Simulation summary

At the transition-state theory on HSE06-D3(BJ)//r²SCAN+rVV10 level, the reaction O-SiMe2(OMe)* + O3 → O-SiMe(OMe)(OOOMe)* (oxidant's insertion; following O-H* + SiMe2(OMe)2 → O-SiMe2(OMe)* + MeOH; the grafted Si is bonded to one O of the surface) on α-cristobalite SiO2(101) with 4.9 single silanols per nm² (1.63 nm² cell) (remark: not checked against measurements; a lower path may exist; one determinant describes ozone poorly) shows a log10 of the rate constant of crossing the barrier in s⁻¹ (from the adsorbed state, 300 °C) of 0.8 and a log10 of the rate constant of crossing the barrier in s⁻¹ (from the adsorbed state, 400 °C) of 2.5.
At the PBEsol on HSE06 geometries level, La on Hf's site next to Nb on Hf's site in monoclinic HfO2 [P21/c] (charge -1, spin 1/2, about C1 symmetry, nucleus: Nb with 7 O at 1.97 to 2.27 Å, part of the defect and with the most spin) (remark: transition-metal guests' couplings missed their lab check; the orbital term is left out, and may be large) shows an axial ⁹³Nb hyperfine coupling b (A∥ = a + 2b) of -90.1 MHz.